Computed values

We ran DFT (r2SCAN) on CuNiS2 (space group Cmc21) and found that its shear modulus of elasticity is 23 GPa and its modulus of elasticity is 64 GPa.

We ran r²SCAN+rVV10 on orthorhombic HgCs3I5 (space group Pbca) and found that its shear modulus of elasticity is 5 GPa and its modulus of elasticity is 13 GPa.